First-principles data

Within PBEsol, IrSn2 (space group Fm-3m) is found to have a heat of formation of -0.31 eV atom⁻¹.
Within r2SCAN, an InGaAs2(11-20) slab (space group P3m1) (6.2 Å thick layer) is found to have an electron affinity of 4.34 eV.
Within PBEsol, a Li3Cd(110) slab (space group Fm-3m) (7.0 Å thick layer) is found to have a density of electronic states g(E) within roughly 0.2 eV on either side of the Fermi level of 0.585 states/eV per atom.
Within PBE+D3(BJ), an isolated sheet of LaOBiS2 (space group P4/nmm) (layer count 1) is found to have an E_vac − E_VBM of 5.15 eV.
When SiO2 (phase not stated) is measured, the band gap is 9.0 eV (300 K). Within HSE06@PBE, SiO2 (space group P-1) is found to have a computed width of the largest electronic gap close to EF of 7.649 eV and a computed energy separation between the highest filled and lowest empty states of 7.649 eV.
Within PBE, a (11-20)-oriented slab of InGaPAs (~8 Å thick, indexed on the ordered crystal's axes, outermost As replaced by Sb) is found to have a computed bandgap of 1.31 eV.
As measured, MnNi3 (Pm-3m) has a saturation moment per atom of 1.1 μB (Cu3Au(L1_2) type, ordered, extrapolated to 0 K, highest reported value). Within LDA, L12 MnNi3 (space group Pm-3m) is found to have a total magnetic moment per atom of 1.23 Bohr magnetons per atom.
A neutral Sn vacancy in Sn2CSi5 (space group Cmm2) (32-atom cell, from the pure elements) was studied in vdW-DF-cx (remark: doubtful: it includes the strain energy of another functional's geometry), where its defect formation energy equals 1.15 eV.
a Cu2NiSn(010) slab (space group P2_1/m) (6.4 Å thick layer) was studied in r2SCAN (remark: doubtful: it includes the strain energy of another functional's geometry), where its surface formation energy equals 1.13 J m⁻².
Within LDA, an isolated sheet of 4Hb-TaSe2 (space group P6_3/mmc) (layer count 1) is found to have a density of electronic states g(E) within roughly 0.2 eV on either side of the Fermi level of 0.615 states/eV per atom.
Within r2SCAN, the (010) surface of ZrGeO4 (space group Cmmm) (6.8 Å film) is found to have a computed bandgap of 2.42 eV.
Within rev-vdW-DF2, an isolated sheet of NbSSe (space group R3m) (4-layer) is found to have a cleavage energy of 0.46 J m⁻².
Indium substituting for palladium (In(Pd)) in Co2PtPdSi2 (space group P-4m2) (on 1 of 4 sublattice sites) was studied in PBE, where its density of electronic states g(E) within roughly 0.4 eV on either side of the Fermi level equals 0.405 states/eV per atom.
LiFeF4 (space group Cmmm) was studied in PBE+U (remark: not the ground state; doubtful), where its harmonic mean of the directional hole effective masses equals 1.972 m_e.
An isolated sheet of Zr4Te3SSe4 was studied in PET-MAD-S 1.6 (machine-learned potential), where its heat of formation equals -1.40 eV atom⁻¹.
Within SevenNet-0 (machine-learned potential), MoCo (space group P4/mmm) is found to have a heat of formation of 0.03 eV atom⁻¹.